First-principles data

Compound & Symmetry & Case & Method & Result \\
\hline
Be$_2$Cu & I4/mmm & spin-orbit: if heavy & r²SCAN with the coupling to phonons & Sommerfeld coefficient γ in r2SCAN, with any correction for spin-orbit coupling 1.55 mJ/(mol K²) \\
AlBe$_4$Pt(21$\bar{3}$0) surface & P$\bar{6}$m2 & - & r2SCAN meta-GGA & surface energy 1.72 J/m² \\